crystal	symmetry	theory	remark	E_f [eV/atom]	experiment
tetragonal La₆Zn₄AlSn	I4/mmm, tetragonal	rev-vdW-DF2	doubtful: it includes the strain energy of another functional's geometry	-0.41	-
rhombohedral ordered Ga₀.₅In₀.₅Bi	R3m, rhombohedral	DFT (PBEsol)	-	0.07	-
monoclinic MgSbS₂Br	C2/m, monoclinic	HSE06 hybrid DFT	-	-0.98	-
orthorhombic AlZrZn₂	Amm2, orthorhombic	r2SCAN meta-GGA	-	-0.20	-
rhombohedral Ca₂CoPt₃	R3̄m, rhombohedral	HSE06 hybrid DFT	not the ground state	-0.89	-
D022 TiAl3	I4/mmm	DFT (PBEsol)	-	-0.41	formation enthalpy = -145.6 kJ/mol (300 K)
Mg2RhAlIn2	C2/m	HSE06 hybrid DFT	-	-0.31	-
RbCsAgAu3P2	Cm	PET-OMat-S (machine-learned potential)	-	-0.41	-